When Fd-3m C(100) on Pm-3m BaSnO3(100) is calculated with r2SCAN+rVV10, the work of separation is 3.35 J/m² and the shortest distance across is 1.42 Å.
When Pm-3m ScPd3(110) on Im-3m Mo(110) is calculated with r2SCAN+rVV10, the work of separation is 4.09 J/m², the shortest distance across is 2.54 Å and the contact potential is -0.166 eV.
We ran r2SCAN+rVV10 on ScS (100) on an Al (100) substrate and found that its work of separation is 1.12 J/m², its shortest distance across is 2.82 Å and its contact potential is -1.47 eV.
We ran r2SCAN+rVV10 on Hf$_2$Si (001) on a TiS$_3$ (10-1) substrate (remark: this method failed a lab check: work of separation) and found that its work of separation is 4.30 J/m².
When Ti$_2$GaN (10-10) on a KLaS$_2$ (10-14) substrate is calculated with r2SCAN+rVV10 (remark: this method failed a lab check: work of separation), the work of separation is 0.622 J/m².
When F-43m InP(110) on Pm-3m BaSnO3(110) is calculated with r2SCAN+rVV10, the work of separation is 1.31 J/m², the shortest distance across is 2.18 Å and the interface dipole is 0.896 eV.
We ran r2SCAN+rVV10 on bilayer Ca2CuO2Br2 and found that its work of separation is 0.280 J/m², its shear stiffness is 26.6 GPa/nm and its gap between the layers' outermost nuclei is 2.72 Å.
When P-3m1 PtTe2(0001) on Pbcn Mo2C(101) is calculated with r2SCAN+rVV10, the work of separation is 2.00 J/m², the shortest distance across is 2.70 Å and the contact potential is 0.436 eV.